PBE run on Ti2NbN3 (Immm, orthorhombic), (010)-oriented surface, 8.6 Å film finished: avg. NN distance r_NN = 2.088 Å, slab thickness between the outermost nuclei = 6.641 Å, minimum atomic pair distance r_min = 2.035 Å
r2SCAN run on InScO3 (P3m1, trigonal), (11-20)-oriented surface, 6.7 Å film finished: avg. NN distance r_NN = 2.049 Å, slab thickness between the outermost nuclei = 5.478 Å, minimum atomic pair distance r_min = 1.959 Å
r2SCAN run on MgGeP2 (I-42d, tetragonal), (110)-oriented surface, 6.1 Å film finished: avg. NN distance r_NN = 2.327 Å, slab thickness between the outermost nuclei = 4.734 Å, minimum atomic pair distance r_min = 2.185 Å
PBE run on HfZrCN (P4/mmm), (110) surface, 9.2 Å film finished: avg. NN distance r_NN = 2.222 Å, slab thickness between the outermost nuclei = 7.087 Å, minimum atomic pair distance r_min = 2.125 Å
PBEsol run on InSb, (110) film, about 12 Å thick, with As for the outermost Sb finished: avg. NN distance r_NN = 2.730 Å, z_max − z_min of the atomic positions = 9.285 Å, distance from a substituent to the closest unsubstituted atom of the slab = 2.653 Å
PBE run on rocksalt ScN, (001)-oriented surface, 18.0 Å film finished: avg. NN distance r_NN = 2.226 Å, slab thickness between the outermost nuclei = 15.71 Å, minimum atomic pair distance r_min = 2.183 Å
PBEsol run on BiSb (R3m), (11-20) surface, 13.3 Å film finished: avg. NN distance r_NN = 2.979 Å, slab thickness between the outermost nuclei = 11.49 Å, minimum atomic pair distance r_min = 2.967 Å
PBE run on B1 LaAs, (110)-oriented surface, 19.7 Å film finished: avg. NN distance r_NN = 3.037 Å, slab thickness between the outermost nuclei = 17.41 Å, minimum atomic pair distance r_min = 2.947 Å
PBEsol run on GeSiCSn (R3m, rhombohedral), (11-20)-oriented surface, 5.6 Å film finished: avg. NN distance r_NN = 2.053 Å, slab thickness between the outermost nuclei = 4.729 Å, minimum atomic pair distance r_min = 1.778 Å
PBEsol run on TiMg (Pm-3m), (110) surface, 11.8 Å film finished: avg. NN distance r_NN = 2.837 Å, slab thickness between the outermost nuclei = 10.31 Å, minimum atomic pair distance r_min = 2.739 Å
LDA run on SnSiO4 (Cmmm), (010) surface, 12.7 Å film finished: avg. NN distance r_NN = 1.831 Å, slab thickness between the outermost nuclei = 11.99 Å, minimum atomic pair distance r_min = 1.731 Å
PBE run on Ta2Co (I4/mcm, tetragonal), (101)-oriented surface, 7.7 Å film finished: avg. NN distance r_NN = 2.490 Å, slab thickness between the outermost nuclei = 6.146 Å, minimum atomic pair distance r_min = 2.403 Å